Computed values

CH3CCHCCH adsorbate on Ni2Al3(10-11), Al-terminated was studied in rev-vdW-DF2, where its shortest interfacial C–Al bond, adsorbate C to surface Al equals 2.00 angstrom and its max. C-C bond length (adsorbate) equals 1.53 angstrom.